r²SCAN predicts that AlNi3Pt4 [I4/mmm] (remark: doubtful: the cell and its end members may not have kept one structure) has a ΔE_mix vs. P4/mmm NiPt and P4/mmm AlPt of -69.52 meV/atom.
PBEsol gives Sc3Pd2Mg [P4/mmm] an average DOS within approximately ±0.2 eV of the Fermi level of 0.755 states/eV per atom, an orientationally averaged unscreened plasma frequency of 4.161 eV, a basal-plane Drude plasma energy ħω_p of 4.709 eV, a Drude plasma frequency for light polarized along c of 2.753 eV, a ρ × λ (directional average) of 13.01 10⁻¹⁶ Ω m² and a (ρλ)_ab of 10.38 10⁻¹⁶ Ω m².
HSE06 gives CaZnRuSi2 [I-4m2] an average DOS within approximately ±0.2 eV of the Fermi level of 0.407 states/eV per atom.
r²SCAN predicts that In3P2As [P-3m1] (+0.5% uniaxial strain along [0001]) has a mean transverse strain ε_trans of -0.154 %.
PET-MAD-S 1.6 (machine-learned potential) predicts that In3Al3P5Bi [P3m1] has an isotropic shear modulus μ (Hill approximation) of 28.79 GPa, a Hill Young's modulus E_H of 75.27 GPa, a C11 of 105.8 GPa, a C12 of 45.41 GPa, a C13 of 40.24 GPa and a C33 of 123.0 GPa.
PBEsol gives CaAl2Te4 [I422] a C13 of 17.24 GPa, a C33 of 85.85 GPa, a C44 of 20.83 GPa and a Poisson's ratio (Voigt–Reuss–Hill average) of 0.275.
PET-OMat-S (machine-learned potential) predicts that Ni2CuAl [I-4m2] (remark: without LO-TO splitting) has a highest-frequency Γ mode without LO–TO splitting of 323 cm-1.
SOGGA predicts that CaV2O5 [Pmmn] has a theoretical smallest direct gap of 0.430 eV.